Calculated properties

Mg3HgS4 (Cmmm), neutral Hg-on-S antisite (next to 2 Hg and 4 Mg), 32-atom cell, from the pure elements
functional: optB88-vdW
remark: doubtful: it includes the strain energy of another functional's geometry
E_f: 3.1 eV

HfSn4S9Se (Cm), sheet, 2 layers
functional: HSE06+D3(BJ)
ionisation energy: 6.8 eV

manganese bismuth sulfide MnBi₂S₄ (C2/m), neutral Bi-site vacancy (6-fold site), 28-atom host supercell
functional: r2SCAN meta-GGA
remark: not the ground state
calculated largest energy gap near the Fermi level: 0.461 eV
calculated HOMO-LUMO gap: 0.000 eV

YNiIn intermetallic (P6̄2m), (101̄0) surface, 12.7-Å-thick slab
functional: DFT (PBEsol)
density of electronic states g(E) within roughly 0.2 eV on either side of the Fermi level: 0.877 states/eV per atom

TiSbP3 (Pm)
functional: optB88-vdW
density of electronic states g(E) within roughly 0.4 eV on either side of the Fermi level: 0.483 states/eV per atom

Mg3Cu2Zn2P4 (P-3m1), neutral P vacancy (7-fold site), 33-atom cell, from the pure elements
functional: DFT (PBEsol)
E_f: 2.1 eV

Sc5RhGa4 (P4/mmm), (110) surface, 7.0 Å film
functional: PBEsol+DMFT
maximum dynamically screened moment of a d shell in the paramagnetic state: 0.046 μB
max. d-shell μ_inst: 1.209 μB
quasiparticle mass renormalization: 1.003

Ga₅P₄As (I4̄m2), (100) surface, 7.8-Å-thick slab
functional: HSE06 hybrid DFT
average nearest-neighbor distance: 2.347 Å
film thickness measured between the outermost atomic centers: 6.405 Å
shortest interatomic contact: 2.325 Å

ytterbium nickel arsenide YbNi₄As₂ (P4₂/mnm), (001) surface, 3.7-Å-thick slab
functional: r2SCAN meta-GGA
surface energy per unit area: 1.5 J/m²

Ge2SeTe (R3m)
functional: MACE-MPA-0 (machine-learned potential)
softest optical mode frequency at q = 0 (negative if unstable): 68.18 cm^-1

Ir₃Se₂Te₄ (C2/m)
functional: r2SCAN meta-GGA
mean interatomic distance between selenium and its 3 nearest neighbouring atoms: 2.545 Å

MgSbSe₂I (C2/m), (010) surface, 4.0-Å-thick slab
functional: DFT (PBEsol)
ionisation energy: 6.0 eV